| Compound | Space group | Case | Method | Remark | Result |
|---|---|---|---|---|---|
| dissociation of adsorbed SiH3CH3 into SiH2CH3* and H* on Si-terminated CoSi2(111) bearing 6.3 CH2CHCH2 per nm² | - | cell cross-section 1.12 nm^2 | harmonic transition-state theory on r²SCAN+rVV10//rev-vdW-DF2 | the same calculation in rev-vdW-DF2 missed its lab check on clean surfaces' barriers; the surface itself rearranges; the search may have missed a lower arrangement of the layer; no saddle was found on the path | log10 of the forward rate constant in s⁻¹ (200 °C) -13.2; log10 of the forward rate constant in s⁻¹ (300 °C) -8.9; log10 of the forward rate constant in s⁻¹ (400 °C) -5.8; log10 of the reaction probability per collision from the gas (300 °C, if the layer doesn't block it) -21.0 |
| Si2H6 on the Ni/Si-terminated (111) surface of NiSi at an initial CH2CHCH2 coverage of 1.7 nm⁻² | - | cell cross-section 1.16 nm^2 | rev-vdW-DF2 | an adsorbed state may be short-lived; it may split as it lands | longest Si-H bond length within the adsorbate 1.51 Å; Si-Si bond length within the adsorbate 2.35 Å |
| the gas-phase ligand exchange Rh(Me-amd)(CO)2 + SiH2Cl2 → RhCl(CO)2 + SiH2ClN(C(CH3)(NCH3))(CH3) | - | Me-amd: N,N'-dimethylacetamidinate | r²SCAN-D4//ωB97X-D3(BJ) | not checked against measurements | reaction enthalpy at 298 K 67.8 kJ/mol |
| BiSbTe3 | P2/m | antimony-site platinum, atomically ordered alloy | r²SCAN+rVV10 with HSE06 band edges | a further charge may be stable; this method missed its lab check | highest stable charge 1 e; lowest stable charge -1 e |